Computed values

1. HoRu3C (#221): r²SCAN (remark: 4f moments left out) magnetization M 0.00 μ_B/atom